Simulation summary

Q: What does B2GP-PLYP-D3(BJ)//ωB97X-D3(BJ) give for the gas-phase dissociative ionization e⁻ + InBr3(py) → InBr2(py) + Br⁺ + 2 e⁻ (py: pyridine) (remark: not checked against measurements)?
A: The thermochemical threshold energy at 0 K is 15.17 eV.

Q: What does PBE0-D3(BJ)//ωB97X-D3(BJ) give for the gas-phase dissociative ionization e⁻ + GeCl2(NMe3) → GeCl(NMe3)⁺ + Cl + 2 e⁻ (remark: not checked against measurements)?
A: The thermochemical threshold energy at 0 K is 10.15 eV.

Task: estimate the r2SCAN-D4//ωB97X-D3(BJ) result for dissociative electron attachment to gas-phase ZrH2Cl2 yielding H⁻ and ZrHCl2 (remark: not checked against measurements).
Answer: thermochemical threshold energy at 0 K 2.25 eV

Task: estimate the PBE0-D3(BJ)//ωB97X-D3(BJ) result for the gas-phase electron-impact dissociative ionization e + IrClBr3 → IrBr3⁺ + Cl + 2e (remark: not checked against measurements; a ground state's spin is unsure).
Answer: thermochemical threshold energy at 0 K 11.33 eV

Task: estimate the CCSD(T)//ωB97X-D3(BJ) result for the gas-phase dissociative ionization e⁻ + CuCl(NH2) → Cu(NH2) + Cl⁺ + 2 e⁻ (remark: not checked against measurements).
Answer: thermochemical threshold energy at 0 K 16.30 eV

Task: estimate the r2SCAN-D4//ωB97X-D3(BJ) result for the gas-phase dissociative ionization e⁻ + HfBr(NMe2) → HfBr⁺ + NMe2 + 2 e⁻ (remark: not checked against measurements; the spin-orbit correction may lower a closed shell slightly too much).
Answer: thermochemical threshold energy at 0 K 10.85 eV

Q: What does r2SCAN-D4//ωB97X-D3(BJ) give for the ionizing collision of an electron with a free CF3SF5 molecule producing SF5CF2 + F⁺ + 2e (parent molecule: trifluoromethylsulfur pentafluoride) (remark: not checked against measurements)?
A: The thermochemical threshold energy at 0 K is 22.63 eV.

Q: What does PBE0-D3(BJ)//ωB97X-D3(BJ) give for the gas-phase dissociative ionization e⁻ + AlMe3(NHMe2) → AlMe2(NHMe2) + CH3⁺ + 2 e⁻ (remark: not checked against measurements)?
A: The thermochemical threshold energy at 0 K is 13.51 eV.

Q: What does ωB97M-V//ωB97X-D3(BJ) give for the electron-induced ion-pair dissociation of gaseous HfCl4(OH2) into H2O⁺ and HfCl4⁻ (remark: not checked against measurements)?
A: The thermochemical threshold energy at 0 K is 11.95 eV.

Q: What does PBE0-D3(BJ)//ωB97X-D3(BJ) give for the gas-phase dissociative ionization e⁻ + TiCpF2 → TiF2 + Cp⁺ + 2 e⁻ (remark: not checked against measurements)?
A: The thermochemical threshold energy at 0 K is 12.33 eV.

Task: estimate the B2GP-PLYP-D3(BJ)//ωB97X-D3(BJ) result for the gas-phase dissociative ionization e⁻ + SiCl2Br2 → SiClBr2 + Cl⁺ + 2 e⁻ (remark: not checked against measurements).
Answer: thermochemical threshold energy at 0 K 17.36 eV

Task: estimate the PBE0-D3(BJ)//ωB97X-D3(BJ) result for the gas-phase electron-impact dissociative ionization e + CFBr2 → CBr2⁺ + F + 2e (remark: not checked against measurements).
Answer: thermochemical threshold energy at 0 K 13.00 eV

Q: What does ωB97M-V//ωB97X-D3(BJ) give for GaO(g) + e⁻ → Ga⁻(g) + O(g) (remark: not checked against measurements; an atom's spin-orbit lowering may be too small)?
A: The thermochemical threshold energy at 0 K is 3.85 eV.

Q: What does ωB97M-V//ωB97X-D3(BJ) give for the dissociative (e,2e) ionization of gas-phase W(CO)(N2) to CO⁺ and neutral W(N2) (remark: not checked against measurements; includes a large, rough spin-orbit shift; a ground state's spin is unsure)?
A: The thermochemical threshold energy at 0 K is 15.17 eV.

Q: What does PBE0-D3(BJ)//ωB97X-D3(BJ) give for the gas-phase dissociative electron attachment e⁻ + W(OMe)2 → W(OMe)⁻ + OCH3 (remark: not checked against measurements; a ground state's spin is unsure)?
A: The thermochemical threshold energy at 0 K is 4.22 eV.

Task: estimate the PBE0-D3(BJ)//ωB97X-D3(BJ) result for the gas-phase electron-impact dissociative ionization e + GaFI2 → GaI2⁺ + F + 2e (remark: not checked against measurements).
Answer: thermochemical threshold energy at 0 K 12.29 eV